compound, system, functional, remark, isotropic hyperfine coupling constant of ⁶⁷Zn [MHz], Zn-67 anisotropic HFCC A_dip (A∥ = A_iso + 2A_dip) [MHz]
ZnO, "palladium-for-zinc substitution (PdZn), charge +1, spin 3/2, about C3v symmetry, nucleus: Zn with 4 O at 1.95 to 2.01 Å, 3.3 Å from the atom with the most spin, mean of 6 alike", PBEsol on HSE06 geometries, the isotropic part lacks core polarization, -1.52, -0.51